First-principles data

Ti [P63/mmc], randomly placed interstitial O atoms, 12.0 per 100 lattice sites | PBEsol | volumetric mass density 4.82 g cm⁻³ | volumetric strain with respect to the ideal crystal with an equal number of sites (error bar of at least 0.5 percentage points) 2.5 %
CoSi$_2$ [Fm$\bar{3}$m], hydrogen atoms inserted at random interstitial positions, defect-to-lattice-site ratio 5.8:100 | PBEsol | volumetric mass density 5.05 g cm⁻³ | volumetric strain with respect to the ideal crystal with an equal number of sites (error bar of at least 0.5 percentage points) 1.0 %
t-phase ZrO$_2$ (P42/nmc) doped with 3.12% Y (cation-site basis) and 1.56% F (anion-site basis), zero external stress, random alloy modelled by one Zr$_{31}$YO$_{63}$F SQS | r2SCAN+rVV10 | crystallographic density 6.063 g cm⁻³ | effective IR-active phonon frequency 207 cm-1
Mg/Si co-substituted wurtzite GaN with cation-site fractions of 12.5% Mg and 12.5% Si, zero external stress, random alloy modelled by one Ga$_{36}$Mg$_6$Si$_6$N$_{48}$ SQS | r2SCAN+rVV10 | crystallographic density 5.415 g cm⁻³ | effective polar phonon frequency normal to the c axis 556 cm-1 | effective polar-mode frequency along the c-axis 536 cm-1
Sr/Ge co-substituted wurtzite GaN with cation-site fractions of 8.33% Sr and 8.33% Ge, zero external stress, random alloy modelled by one Ga$_{40}$Sr$_4$Ge$_4$N$_{48}$ SQS | r2SCAN+rVV10 | crystallographic density 5.953 g cm⁻³ | effective polar phonon frequency normal to the c axis 516 cm-1 | effective polar-mode frequency along the c-axis 480 cm-1
Hf$_{0.5}$Zr$_{0.5}$O$_2$ with the monoclinic P21/c crystal structure, epitaxially strained to the (111) plane of the polar phase at -1% biaxial strain, in its own lowest-energy orientation, single Hf$_{16}$Zr$_{16}$O$_{64}$ SQS | r2SCAN+rVV10 (remark: the monoclinic phase is strongly distorted) | crystallographic density 7.939 g cm⁻³ | effective IR-active phonon frequency 307 cm-1
polar orthorhombic (Pca21) ZrO2 with Y on 6.25% of the cation sites and compensating vacancies on 1.56% of the O sites, (001) film at -3% biaxial strain, one quasi-random Zr30Y2O63 cell | r2SCAN+rVV10 | crystallographic density 6.184 g cm⁻³ | effective IR-active phonon frequency 318 cm-1
Ca/Zr co-substituted wurtzite GaN with cation-site fractions of 8.33% Ca and 8.33% Zr, (0001)-oriented film at 0% biaxial strain, single Ga$_{40}$Ca$_4$Zr$_4$N$_{48}$ special quasirandom structure | r2SCAN+rVV10 | crystallographic density 5.712 g cm⁻³ | effective polar phonon frequency normal to the c axis 523 cm-1 | effective polar-mode frequency along the c-axis 471 cm-1
Gd-substituted wurtzite GaN (16.7% cation-site substitution), (0001)-oriented film at 0% biaxial strain, single Ga$_{40}$Gd$_8$N$_{48}$ special quasirandom structure | r2SCAN+rVV10 | crystallographic density 6.613 g cm⁻³ | effective polar phonon frequency normal to the c axis 510 cm-1 | effective polar-mode frequency along the c-axis 461 cm-1
Ca/Si co-substituted wurtzite GaN with cation-site fractions of 16.7% Ca and 16.7% Si, (0001)-oriented film at +2% biaxial strain, single Ga$_{32}$Ca$_8$Si$_8$N$_{48}$ special quasirandom structure | r2SCAN+rVV10 | crystallographic density 4.935 g cm⁻³ | effective polar phonon frequency normal to the c axis 477 cm-1 | effective polar-mode frequency along the c-axis 475 cm-1
HfO$_2$ in the tetragonal P42/nmc structure with Ba replacing 6.25% of the cations, charge-balanced by vacancies on 3.12% of the O sites, zero external stress, random alloy modelled by one Hf$_{30}$Ba$_2$O$_{62}$ SQS | r2SCAN+rVV10 (remark: the tetragonal cell is distorted, and is tetragonal only on average) | crystallographic density 10.151 g cm⁻³ | effective IR-active phonon frequency 260 cm-1
monoclinic ZrO$_2$, space group P21/c, doped with lanthanum (12.5% of cation sites) and containing 3.12% compensating oxygen vacancies, epitaxially strained to the (001) plane of the polar phase at 0% biaxial strain, in its own lowest-energy orientation, single Zr$_{28}$La$_4$O$_{62}$ SQS | r2SCAN+rVV10 | crystallographic density 5.897 g cm⁻³ | effective IR-active phonon frequency 325 cm-1
monoclinic (P21/c) ZrO2 with Ge on 6.25% of the cation sites, clamped to the polar phase's (001) plane at -1% biaxial strain, in its own lowest orientation, one quasi-random Zr30Ge2O64 cell | r2SCAN+rVV10 | crystallographic density 5.886 g cm⁻³ | effective IR-active phonon frequency 351 cm-1
solid Ta(C19H33N3)(NMe2)3 (C19H33N3 has SMILES C1CCC(N=C([N-]C2CCCCC2)[N-]C2CCCCC2)CC1), molecular crystal, space group P$\bar{1}$, Z = 2 in the primitive cell | rev-vdW-DF2 | dens. 1.493 g cm⁻³
Cr-doped polar orthorhombic ZrO$_2$ (Pca2₁) with Cr on 12.5% of cation sites and charge-compensating vacancies on 3.12% of O sites, zero external stress, random alloy modelled by one Zr$_{28}$Cr$_4$O$_{62}$ SQS | r2SCAN+rVV10 | crystallographic density 5.825 g cm⁻³ | effective IR-active phonon frequency 303 cm-1
Gd-doped polar orthorhombic HfO$_2$ (Pca2₁) with Gd on 6.25% of cation sites and charge-compensating vacancies on 1.56% of O sites, (001)-oriented film at +1% biaxial strain, single Hf$_{30}$Gd$_2$O$_{63}$ special quasirandom structure | r2SCAN+rVV10 | crystallographic density 10.182 g cm⁻³ | effective IR-active phonon frequency 292 cm-1